First-principles data

According to r2SCAN, a Si_{Zr} center in monoclinic zirconium oxide (ground-state configuration in each charge state) (remark: not checked against measurements) has an algebraically smallest eigenvalue of Pij, the elastic dipole tensor, in the 0 charge state (positive if the crystal expands) of -5.3 eV, an intermediate eigenvalue of the elastic dipole tensor in charge state 0 (positive for lattice expansion) of 0.6 eV and a highest principal component of the elastic dipole tensor, P_max (charge state 0, positive for expansion of the host) of 10.0 eV. At the PBEsol level, a H_{i} center in anatase titania (I41/amd) (in the lowest-energy configuration along its migration path) (remark: a rival form or path lies close; not checked against measurements) shows a lowest eigenvalue of the elastic dipole tensor in charge state +1, with the Fermi level at the VBM (positive for lattice expansion) of 2.1 eV, an intermediate principal value of the elastic dipole tensor (positive = expansive) for charge state +1, Fermi level at the VBM of 3.4 eV and a P1 in the +1 charge state for EF = Ev (elastic dipole principal values ordered P1 ≥ P2 ≥ P3, positive for dilatation of the crystal) of 4.2 eV. At the r2SCAN level, a Na_{In} center in bixbyite indium sesquioxide (Ia-3) (ground-state configuration in each charge state) (remark: not checked against measurements) shows an algebraically smallest eigenvalue of Pij, the elastic dipole tensor, in the 0 charge state (positive if the crystal expands) of -4.0 eV, an intermediate eigenvalue of the elastic dipole tensor in charge state 0 (positive for lattice expansion) of 2.7 eV and a highest principal component of the elastic dipole tensor, P_max (charge state 0, positive for expansion of the host) of 8.3 eV. According to HSE06, a Co_{Ga} center in indium gallium zinc oxide (P2/m) (cation-ordered structure, lowest-energy configuration for each charge state) (remark: the supercell may bias an open shell's anisotropy; not checked against measurements) has a lowest eigenvalue of the elastic dipole tensor in charge state -1, with the Fermi level at the VBM (positive for lattice expansion) of -0.2 eV, an intermediate principal value of the elastic dipole tensor (positive = expansive) for charge state -1, Fermi level at the VBM of 3.3 eV and a P1 in the -1 charge state for EF = Ev (elastic dipole principal values ordered P1 ≥ P2 ≥ P3, positive for dilatation of the crystal) of 6.2 eV. At the DD-r²SCAN level, a H_{i} center in zircon-type ZrSiO4 (ground-state configuration in each charge state) (remark: not checked against measurements) shows a lowest eigenvalue of the elastic dipole tensor in charge state -1, with the Fermi level at the VBM (positive for lattice expansion) of -3.0 eV, an intermediate principal value of the elastic dipole tensor (positive = expansive) for charge state -1, Fermi level at the VBM of 4.3 eV and a P1 in the -1 charge state for EF = Ev (elastic dipole principal values ordered P1 ≥ P2 ≥ P3, positive for dilatation of the crystal) of 13.8 eV. According to r2SCAN, H_{i}-V_{C} in 3C-carborundum (ground-state configuration in each charge state) (remark: not checked against measurements) has a lowest eigenvalue of the elastic dipole tensor in charge state +1, with the Fermi level at the VBM (positive for lattice expansion) of -6.8 eV, an intermediate principal value of the elastic dipole tensor (positive = expansive) for charge state +1, Fermi level at the VBM of -0.6 eV and a P1 in the +1 charge state for EF = Ev (elastic dipole principal values ordered P1 ≥ P2 ≥ P3, positive for dilatation of the crystal) of 12.8 eV. According to r2SCAN, interstitial He in HfO2 (Pca21) (in the lowest form on its migration path) (remark: a rival form or path lies close; not checked against measurements) has an algebraically smallest eigenvalue of Pij, the elastic dipole tensor, in the 0 charge state (positive if the crystal expands) of 4.4 eV, an intermediate eigenvalue of the elastic dipole tensor in charge state 0 (positive for lattice expansion) of 6.0 eV and a highest principal component of the elastic dipole tensor, P_max (charge state 0, positive for expansion of the host) of 8.1 eV. According to r2SCAN, interstitial C in alpha-quartz SiO2 (P3221) (in its lowest form at each charge) (remark: not checked against measurements) has an algebraically smallest eigenvalue of Pij, the elastic dipole tensor, in the 0 charge state (positive if the crystal expands) of 0.7 eV, an intermediate eigenvalue of the elastic dipole tensor in charge state 0 (positive for lattice expansion) of 5.1 eV and a highest principal component of the elastic dipole tensor, P_max (charge state 0, positive for expansion of the host) of 7.8 eV. According to RPBE, a V_{Si} center in MnP-type nickel monosilicide (Pnma) (remark: not checked against measurements) has a lowest principal value of the force dipole tensor (positive when it dilates the crystal) of -8.6 eV, an intermediate eigenvalue of the elastic dipole tensor (positive for lattice expansion) of -5.7 eV and a largest eigenvalue of the defect force-dipole tensor (positive when the defect expands the lattice) of -0.5 eV. According to HSE06, H_{i}-Al_{La} in hexagonal lanthanum(III) oxide (ground-state configuration in each charge state) (remark: not checked against measurements) has a lowest eigenvalue of the elastic dipole tensor in charge state -1, with the Fermi level at the VBM (positive for lattice expansion) of -6.0 eV, an intermediate principal value of the elastic dipole tensor (positive = expansive) for charge state -1, Fermi level at the VBM of -3.9 eV and a P1 in the -1 charge state for EF = Ev (elastic dipole principal values ordered P1 ≥ P2 ≥ P3, positive for dilatation of the crystal) of 3.1 eV. According to HSE06, an O_{i} center in cubic yttrium(III) oxide (Ia-3) (ground-state configuration in each charge state) (remark: the supercell may bias an open shell's anisotropy; not checked against measurements) has a lowest eigenvalue of the elastic dipole tensor in charge state +1, with the Fermi level at the VBM (positive for lattice expansion) of 4.3 eV, an intermediate principal value of the elastic dipole tensor (positive = expansive) for charge state +1, Fermi level at the VBM of 7.9 eV and a P1 in the +1 charge state for EF = Ev (elastic dipole principal values ordered P1 ≥ P2 ≥ P3, positive for dilatation of the crystal) of 13.1 eV. At the r2SCAN level, V_{N}-O_{N} in wurtzite aluminium nitride (P63mc) (ground-state configuration in each charge state) (remark: not checked against measurements) shows an algebraically smallest eigenvalue of Pij, the elastic dipole tensor, in the 0 charge state (positive if the crystal expands) of -6.4 eV, an intermediate eigenvalue of the elastic dipole tensor in charge state 0 (positive for lattice expansion) of -3.6 eV and a highest principal component of the elastic dipole tensor, P_max (charge state 0, positive for expansion of the host) of 8.7 eV. According to DD-r²SCAN, V_{O}-C_{O} in corundum (aluminium oxide) (ground-state configuration in each charge state) (remark: not checked against measurements) has a lowest eigenvalue of the elastic dipole tensor in charge state +2, with the Fermi level at the VBM (positive for lattice expansion) of -0.6 eV, an intermediate principal value of the elastic dipole tensor (positive = expansive) for charge state +2, Fermi level at the VBM of 6.0 eV and a P1 in the +2 charge state for EF = Ev (elastic dipole principal values ordered P1 ≥ P2 ≥ P3, positive for dilatation of the crystal) of 16.6 eV. According to r2SCAN, a Pb_{Ga} center in monoclinic gallia (ground-state configuration in each charge state) (remark: not checked against measurements) has a lowest eigenvalue of the elastic dipole tensor in charge state +1, with the Fermi level at the VBM (positive for lattice expansion) of 10.5 eV, an intermediate principal value of the elastic dipole tensor (positive = expansive) for charge state +1, Fermi level at the VBM of 12.4 eV and a P1 in the +1 charge state for EF = Ev (elastic dipole principal values ordered P1 ≥ P2 ≥ P3, positive for dilatation of the crystal) of 14.6 eV. At the DD-r²SCAN level, V_{N}-Li_{Ga} in wurtzite gallium(III) nitride (ground-state configuration in each charge state) (remark: not checked against measurements) shows a lowest eigenvalue of the elastic dipole tensor in charge state -1, with the Fermi level at the VBM (positive for lattice expansion) of -5.1 eV, an intermediate principal value of the elastic dipole tensor (positive = expansive) for charge state -1, Fermi level at the VBM of -5.1 eV and a P1 in the -1 charge state for EF = Ev (elastic dipole principal values ordered P1 ≥ P2 ≥ P3, positive for dilatation of the crystal) of 1.3 eV. According to HSE06, a Cu_{i} center in alpha-quartz germanium oxide (in the lowest-energy configuration along its migration path) (remark: not checked against measurements) has a lowest eigenvalue of the elastic dipole tensor in charge state +1, with the Fermi level at the VBM (positive for lattice expansion) of 1.0 eV, an intermediate principal value of the elastic dipole tensor (positive = expansive) for charge state +1, Fermi level at the VBM of 1.9 eV and a P1 in the +1 charge state for EF = Ev (elastic dipole principal values ordered P1 ≥ P2 ≥ P3, positive for dilatation of the crystal) of 3.6 eV.